DFT results

Compound  Symmetry  Method  c-axis thermal expansion coefficient at 300 K (r2SCAN+U) [×10⁻⁶ K⁻¹]
magnesium palladium titanium oxide (Mg₂Pd₃Ti₂O₁₂)  P-1, no. 2  r2SCAN+U, quasi-harmonic to first order  10.5